compound  space group  theory  calculated gap between filled and empty levels [eV]
ZrSnSe4  P-3m1  DFT (LDA)  0.000